crystal	symmetry	case	functional	remark	result
amorphous InGaZnO4 (cooled at 270 K/ps)	-	O atom (bonded to 1 In, 1 Ga and 1 Zn; 2.79 Å from the defect) at interstitial H (charge +1; as a hydroxyl; nearest metals Zn at 2.4 Å, In at 2.6 Å, Ga at 2.6 Å, In at 2.8 Å and In at 2.9 Å)	LAK on r2SCAN geometries	such values missed their lab check; a learned potential made the glass	oxygen-17 quadrupolar coupling C_Q 5.11 MHz
amorphous In2O3	-	In atom (bonded to 5 O; 2.47 Å from the defect) at an O vacancy holding one H (charge +1; as H on metal; the missing O was bonded to 3 In; nearest metals In at 2.0 Å, In at 2.2 Å, In at 2.5 Å, In at 3.2 Å and In at 3.7 Å)	DFT-r2SCAN	not checked against measurements; a learned potential made the glass; without the cell's charged background, about 0.2 eV higher per unit of positive charge; with the core hole its sign may differ	ΔEB(In 1s, initial state) with respect to the pristine-film In average 0.13 eV; initial-state In 1s core-level shift (CLS) from the same atom's binding energy in the pristine structure 0.47 eV
amorphous SiO2 of ordinary density, built by bond switching	-	reaction Si-O + HF → Si-F + H-O of one molecule with one Si-O bond, at one 1.64 Å bond picked for a low product, with the attacked Si bonded to 4 O, and the leaving O to 2 Si at an angle of 143° to the bond	PBE0-D3(BJ) on r2SCAN+rVV10 geometries	not checked against measurements; the glass is a bond-switching model	initial-state energy (molecule next to the bond) referenced to the free gas and the bare glass -0.32 eV
a-InGaO (In:Ga = 1:5)	-	In atom (neighbours O at 2.00, 2.04, 2.23, 2.28, 2.45 and 2.47 Å; nearest metal Ga at 3.30 Å; 5.88 Å from the defect) at an O vacancy holding one H (charge 0; as H on metal; the missing O was bonded to 3 Ga; nearest metals Ga at 1.8 Å, Ga at 1.9 Å, Ga at 2.2 Å, Ga at 3.3 Å and In at 3.9 Å)	HSE06 on r2SCAN geometries	a learned potential made the glass; the structure isn't a minimum in HSE06; this form is never the stable one in HSE06	site-projected s spin magnetisation (PAW sphere) 0.003 electrons; p-orbital spin population in the atom's PAW sphere 0.001 electrons; nd↑ − nd↓ in the atom's PAW sphere 0.000 electrons
CH2CCHCCH2* on Ni/Si-terminated NiSi(111)	-	-	rev-vdW-DF2	-	adsorbate net charge from Bader charge analysis -2.92 e; adsorption-induced work function change at a coverage of one adsorbate per 1.16 nm² -0.60 eV; highest harmonic wavenumber of the adsorbate 2984 cm⁻¹
interstitial Ru atom in amorphous SiOC with 9% C and no H	-	charge state q = 0, lowest-energy site per supercell, averaged over supercells	r2SCAN+rVV10 on r2SCAN geometries	not checked against measurements; the glass is a bond-switching model	incorporation energy with respect to bulk Ru 3.35 eV; solution energy relative to a free Ru atom -3.32 eV
amorphous oxide with a metal composition of In:Ga:Zn = 4:1:1	-	In atom (neighbours O at 2.13, 2.17, 2.21, 2.22, 2.23 and 2.25 Å; nearest metal Zn at 3.07 Å; 2.38 Å from the defect) at interstitial H (charge +1; as a hydroxyl; nearest metals In at 2.4 Å, In at 2.6 Å, In at 2.7 Å, Zn at 2.7 Å and In at 3.1 Å)	HSE06 on r2SCAN geometries	such values missed their lab check, which had only other elements; a learned potential made the glass	¹¹⁵In NQCC (C_Q) 204 MHz; ηQ 0.65
diamond cubic silicon	Fd-3m, #227	complex formed by a lattice vacancy and a substitutional S dopant, total spin moment of 0 μB in the 0 charge state and 1 μB in the -1 charge state	HSE06 + one-dimensional multiphonon theory	the spin is unsure; the carrier changes its orbital on the way; such values missed their lab check badly, and real capture can be far faster	electron trapping cross-section at 300 K, direct multiphonon mechanism, trap charge 0 before capture 3.6e-15 cm²; electron trapping cross-section at 150 K, direct multiphonon mechanism, trap charge 0 before capture 4.1e-15 cm²; electron trapping cross-section at 450 K, direct multiphonon mechanism, trap charge 0 before capture 2.9e-15 cm²; nonradiative electron capture coefficient at 300 K, direct multiphonon emission, for a center initially in charge state 0 7.5e-08 cm³/s; activation energy of the electron capture cross-section near 300 K, charge state 0 -0.01 eV
H-covered fcc Cu(100), 7.8 H atoms nm⁻², random deposition followed by annealing	-	ensemble average over 2 supercells, each 102 Å² in surface area	r2SCAN + Boltzmann transport	this method missed its lab check; the samples are probably one ordered structure	drift-momentum loss fraction 1 − p on electron scattering (specular = 0) 0.730; (ρ_film − ρ0)·t/2 for a thick film with two identical surfaces 8.33 μΩ cm nm
a free-standing (0001) film of 4 cation layers cut from wurtzite (P63mc) GaN	-	2×2 cell, with 3 × (OH⁻ added on the positive face and H⁺ added on the negative face) per 35 Å² cell	r2SCAN+rVV10	not checked against measurements	mean bond length of oxygen with 3 cation neighbours on the positively polarised face 1.99 Å; mean Bader charge of 3-coordinate oxygen at the positively polarised face -1.30 e; mean bond length of oxygen with 4 cation neighbours on the positively polarised face 2.06 Å; mean Bader charge of 4-coordinate oxygen at the positively polarised face -1.32 e
initially clean W(110) after adsorption of 10.6 F atoms per nm²	-	removal of one surface atom as WF6(g), surface area of 0.85 nm² per cell	rev-vdW-DF2//r2SCAN+rVV10	not checked against measurements; an upper bound	ΔE_rem (minimum over sites found, any ligands supplied by the surface) 5.73 eV
acidic Si-O hydrolysis of Si(OH)3-OSn(OH)3 (Sn silicate cluster) with H3O⁺(aq)	-	3 added explicit waters, c(etchant) = 1 mol/L, along the associative path	ωB97M-V/SMD//B3LYP-D4	this method missed its lab check; includes the metal's uptake of water; the metal may hold too few waters; forms with a further bridge, which can be much lower, were left out	product complex (PC) electronic energy relative to infinitely separated reactants -109.1 kJ mol⁻¹
polar orthorhombic ZrO2 (space group 29) with cation-site Nd at 6.25% and compensating O vacancies on 1.56% of the O sublattice	-	(001) film, +2% epitaxial strain, one Zr30Nd2O63 SQS supercell	DFT (LDA)	not checked against measurements	lattice constant a 5.339 Å; lattice constant b 5.140 Å; unit-cell parameter c 5.001 Å
fragmentation of an isolated Te(NH2)2 molecule into Te(NH2)⁻ and NH2 upon electron attachment	-	-	PBE0-D3(BJ)//ωB97X-D3(BJ)	not checked against measurements	Eth (thermochemical, 0 K) 0.74 eV
post-reactive complex in the gas-phase reaction of Co(CH2CHCH2)(CO)3 with CH3OH to give Co(CH3O)(CO)3 and CH3CHCH2	-	singlet spin state	PBE0-D3(BJ)//ωB97X-D3(BJ)	not checked against measurements	H − H(separated reactants) at 298 K 25.1 kJ mol⁻¹
MoO2Cl2 adsorbed on chlorinated m-HfO2(-111) (2.3 nm⁻² terminal Cl, 6.9 nm⁻² bridging Cl)	-	associative (non-dissociative) adsorption at 0.76 nm⁻²	r2SCAN+rVV10	-	energy cost of deforming the surface to its adsorbed geometry 0.02 eV; E(adsorbate in adsorbed geometry) − E(relaxed free adsorbate) 0.04 eV; interaction energy (E_int) of the distorted fragments, adsorbate and surface -0.54 eV; nonlocal dispersion component of E_ads -0.30 eV; ΔZPE_ads 0.01 eV; highest harmonic vibrational frequency of the adsorbate 1031 cm⁻¹
Si dangling bond bonded to two O atoms and one Si atom near the interface between SiO2 and Si(001) in model 2	-	0.9 Å into the amorphous SiO2 from interface 1, total charge +1, reaction: Si-H + H on an anion → bare Si + H2	HISS	one path at one site in one model; the bonds that change differ from those named; the reactants have a lower arrangement; the same calculation in HSE06 missed its lab check	E_rel of the initial state (ref. neutral DB alone, H2(g) and one hole at the Si VB edge) -0.75 eV
bare ruthenium(0001)	-	bis(ethylcyclopentadienyl)ruthenium adsorbed on a full inhibitor layer of hexafluoroacetylacetone (enol) (bound by Hhfac → C5HO2F6* + ½ H2; 2.5 per nm²), less one molecule per cell,, A = 1.57 nm² per cell	transition-state theory on r2SCAN+rVV10	not checked against measurements; with estimated vibrations	Arrhenius activation energy of molecular desorption at 250 °C 1.62 eV; log10 of the frequency factor for molecular desorption in s⁻¹ at 250 °C 18.5; log10 of the rate coefficient for molecular desorption in s⁻¹ at 150 °C -0.9; log10 of the rate coefficient for molecular desorption in s⁻¹ at 250 °C 2.9; log10 of the rate coefficient for molecular desorption in s⁻¹ at 350 °C 5.4
β-Si3N4(0001) with 6.0 OH and 6.0 NH per nm², carrying the product of O-H* + MoO2(acac)2 → O-MoO2(acac)* + Hacac	-	reaction MoO2(acac)* + H2 → MoHO(OH)(acac)*, 1.50 nm² cell, gas at 10 Pa	transition-state theory on ωB97M-V//r2SCAN+rVV10	not checked against measurements; the product can fall back, so it assumes a further step that takes 1 s; the slab has a lower form; with estimated vibrations	log10 of the net rate per site in s⁻¹ at 150 °C, ignoring competing reactions -17.1; log10 of the net rate per site in s⁻¹ at 250 °C, ignoring competing reactions -14.9; log10 of the net rate per site in s⁻¹ at 350 °C, ignoring competing reactions -14.4; log10 of the net rate per site in s⁻¹ at 450 °C, ignoring competing reactions -14.0
fragmentation of an isolated BH2(AsH3) molecule into BH2⁻ and AsH3 upon electron attachment	-	-	r2SCAN-D4//ωB97X-D3(BJ)	not checked against measurements; a ground state's spin is unsure; the neutral has a lower form	Eth (thermochemical, 0 K) 0.73 eV
PtF6* + SiI3* → PtF5* + SiFI3* on the Si-terminated PtSi(011) surface (b < a < c)	-	-	r2SCAN+rVV10//rev-vdW-DF2	the same calculation in rev-vdW-DF2 missed its lab check; a pose with a barely broken bond is lower; no saddle, as the path falls straight to the products; further bonds break past the saddle; the top lies below the separated reactants or products	energy of the highest point on the proposed path relative to the reactants adsorbed separately -0.27 eV
amorphous In-Ga oxide (In:Ga = 1:1)	-	O atom (bonded to 1 In and 2 Ga; 3.48 Å from the defect) at an O vacancy (charge 0; the missing O was bonded to 1 In and 2 Ga; nearest metals Ga at 1.6 Å, In at 2.2 Å, Ga at 3.1 Å, Ga at 3.7 Å and In at 3.8 Å)	DFT-r2SCAN	not checked against measurements; a learned potential made the glass; with the core hole its sign may differ	ΔEB(O 1s, initial state) with respect to the pristine-film O average -0.29 eV; initial-state O 1s core-level shift (CLS) from the same atom's binding energy in the pristine structure 0.06 eV
gaseous GeMe3I	-	name: iodotrimethylgermane	binary-encounter-Bethe (BEB) theory on Hartree-Fock orbitals with an ωB97M-V threshold	not checked against measurements	total electron-impact ionization cross section Q_ion(70 eV) 17.7 Å²; total electron-impact ionization cross section Q_ion(100 eV) 16.6 Å²; total electron-impact ionization cross section Q_ion(200 eV) 12.5 Å²; total electron-impact ionization cross section Q_ion(500 eV) 7.02 Å²; total electron-impact ionization cross section Q_ion(1000 eV) 4.19 Å²
cathodic reaction of [SnCl2(OH)3(H2O)]⁻ with 2 H⁺ and 2 e⁻ to give [SnCl2(OH)]⁻ and 3 H2O in aqueous media	-	-	PBE0-D3(BJ)/SMD//B3LYP-D4 with 12 explicit outer waters	the method's mean absolute error on like measurements is 0.19 V	standard-state reduction potential referenced to SHE 0.30 V